| formula | space group | theory | result |
|---|---|---|---|
| Li3Mg2BrO6 | C2/m, no. 12 | r²SCAN | mean Bader charge (Li) 0.90 e; mean Bader charge (Mg) 1.75 e; mean Bader charge (Br) 1.72 e; mean Bader charge (O) -1.32 e |
| NiPdCu2 | P4/mmm, no. 123 | r²SCAN | mean Bader charge (Ni) 0.12 e; mean Bader charge (Pd) -0.40 e; mean Bader charge (Cu) 0.14 e |
| body-centered cubic Ag3PO4 | - | r²SCAN | mean Bader charge (Ag) 0.68 e; mean Bader charge (P) 3.84 e; mean Bader charge (O) -1.47 e |
| Sc6CuC4 | Cmcm | r²SCAN | mean Bader charge (Sc) 1.67 e; mean Bader charge (Cu) -1.39 e; mean Bader charge (C) -2.16 e |
| GdCmZr2O7 | Imma, no. 74 | r²SCAN | mean Bader charge (Gd) 2.21 e; mean Bader charge (Cm) 2.16 e; mean Bader charge (Zr) 2.68 e; mean Bader charge (O) -1.39 e |
| VPd6Al | P4/mmm | r²SCAN | mean Bader charge (V) 1.30 e; mean Bader charge (Pd) -0.50 e; mean Bader charge (Al) 1.69 e |
| Nb3SeI6Cl | P3m1, no. 156 | r²SCAN+rVV10 | mean Bader charge (Nb) 1.35 e; mean Bader charge (Se) -0.76 e; mean Bader charge (I) -0.43 e; mean Bader charge (Cl) -0.71 e |
| Ti3Rh4Au | R-3m, no. 166 | r²SCAN | mean Bader charge (Ti) 1.53 e; mean Bader charge (Rh) -0.97 e; mean Bader charge (Au) -0.73 e |
| Y2ZrS5 | Pnma | r²SCAN | mean Bader charge (Y) 2.03 e; mean Bader charge (Zr) 2.19 e; mean Bader charge (S) -1.25 e |
| Na2Os2O7 | Imma, no. 74 | r²SCAN | mean Bader charge (Na) 0.90 e; mean Bader charge (Os) 2.62 e; mean Bader charge (O) -1.01 e |
| TiW | Pbcm | r²SCAN | mean Bader charge (Ti) 0.87 e; mean Bader charge (W) -0.87 e |
| BaPd2Zn9 | I41/amd | r²SCAN | mean Bader charge (Ba) 1.19 e; mean Bader charge (Pd) -0.82 e; mean Bader charge (Zn) 0.05 e |